Simulation summary

crystal; symmetry; system; method; remark; result; measured
tetragonal iron disilicide (FeSi2); P4/mmm, #123; -0.8% (001) biaxial strain; LDA; -; "average DOS within approximately ±0.2 eV of the Fermi level 0.382 states/eV per atom; average v_F 2.594 10⁵ m/s; E_strain 2.095 meV atom⁻¹; avg. in-plane stress (+ = tension) -3.469 GPa"; -
cubic Si4C3Ge; P-43m, #215; +1% biaxial strain parallel to (001), zero out-of-plane strain; TPSS; -; average DOS within approximately ±0.2 eV of the Fermi level 0.133 states/eV per atom; -
orthorhombic HfNi5; Cmmm, #65; +3% (100) biaxial strain; r2SCAN; -; "E_strain 14.44 meV atom⁻¹; avg. in-plane stress (+ = tension) 5.950 GPa"; -
hexagonal LuCuGe; P63/mmc, #194; -; HSE06; -; average DOS within approximately ±0.2 eV of the Fermi level 0.174 states/eV per atom; -
Ba2CaMgN8; C2; -; optB88-vdW; doubtful: it includes the strain energy of another functional's geometry; enthalpy of mixing ΔH_mix from the C2 end members BaCaN4 and BaMgN4 32.69 meV atom⁻¹; -
chalcopyrite MgSiN2; I-42d; +3% uniaxial strain along [110]; r2SCAN; -; mean atomic volume 11 Å^3/atom; -
tetragonal Al2SbAs; P4/mmm, #123; +1.2% [110] uniaxial strain; r2SCAN; -; avg. transverse strain ε_T -0.296 %; -
tetragonal MnGaAl2; I4/mmm, #139; -; HISS; -; "average DOS within approximately ±0.2 eV of the Fermi level 0.352 states/eV per atom; spin polarization around the Fermi energy -18.56 %; largest on-site spin moment 4.219 μB"; -
orthorhombic Be3HgS2Se2; Fmm2, #42; -; B3PW91; -; enthalpy of mixing ΔH_mix from the P-4m2 end members Be2SSe and Hg2SSe 65.10 meV atom⁻¹; -
BaMg2PAs; P3m1; -; M08-HX; -; theoretical energy gap 3.6 eV; -
triclinic MgCdSi2Sb3P; P1, #1; -; HISS+SOC; doubtful: it includes the strain energy of another functional's geometry; enthalpy of mixing ΔH_mix from the I-4 end members MgCdSi2P4 and MgCdSi2Sb4 26.61 meV atom⁻¹; -
rhombohedral Ta2W4Mo; R-3m, #166; -; PET-MAD-S 1.6 (machine-learned potential); -; "elastic stiffness coefficient c44 100.8 GPa; Poisson's ratio (Hill) 0.287; longitudinal sound velocity v_l (polycrystalline) 4.409 km s⁻¹; polycrystalline transverse sound velocity 2.409 km s⁻¹; Debye temperature Θ_D from the average sound velocity 314.6 K"; -
beta-TaNO; P21/c, #14; +1.6% biaxial strain parallel to (010), zero out-of-plane strain; r2SCAN; -; "mean nearest-neighbour distance 2.030 Å; minimum first-shell distance around O 2.014 Å; maximum first-shell O–neighbour separation r_max 2.181 Å"; -
MoTa2W3; P2/m; -; PBEsol; -; incompressibility 278 GPa; -
rhombohedral copper(I) nitrate (CuNO3); R-3c, #167; -; optB88-vdW; doubtful: the gap is so narrow that the bands may be inverted; effective mass of electrons 1.39 m_0; -
orthorhombic WPt; Pmma, #51; -; rev-vdW-DF2; -; average DOS within approximately ±0.4 eV of the Fermi level 0.619 states/eV per atom; -
trigonal Th2NAsO; P3m1, #156; +1.5% biaxial strain parallel to (0001), zero out-of-plane strain; SCAN+rVV10; -; "E_strain 8.152 meV atom⁻¹; avg. in-plane stress (+ = tension) 4.441 GPa"; -
rhombohedral Ni3O8; R-3, #148; -; PBEsol+SOC; not the ground state; "average DOS within approximately ±0.4 eV of the Fermi level 0.486 states/eV per atom; largest on-site spin moment 0.922 μB; magnitude of the largest atomic orbital magnetic moment 0.062 μB"; -
triclinic C2FNO; P-1, #2; -; r2SCAN+D3(BJ)-ATM; doubtful; harmonic average of the effective mass of holes over crystal directions 7.434 m_0; -
orthorhombic Tl3NbO4; Imm2, #44; under 4 GPa; HSE06; -; theoretical smallest valence-to-conduction band gap at the same k-point 3.362 eV; -
orthorhombic cadmium stannate; -; +1.2% (100) biaxial strain; MACE-MPA-0 (machine-learned potential); -; "E_strain 2.484 meV atom⁻¹; avg. in-plane stress (+ = tension) 2.479 GPa"; -
tetragonal La6Zn4AlSi; I4/mmm, #139; -; OFR2; doubtful: it includes the strain energy of another functional's geometry; ΔH_f -0.4 eV/atom; -
B2 MnZn; Pm-3m; on the lattice of MnAl; HSE06; -; "average DOS within approximately ±0.2 eV of the Fermi level 0.282 states/eV per atom; spin polarization around the Fermi energy -26.03 %; largest on-site spin moment 4.234 μB"; unstrained Mn0.50Zn0.50 (alloy, β1, CsCl type, Pm-3m): ordered moment 3.4 μB (for Mn, canted, total Mn moment, neutron diffraction)
orthorhombic CsAlS2; Ama2, #40; -; HSE06; -; theoretical smallest valence-to-conduction band gap at the same k-point 4.238 eV; -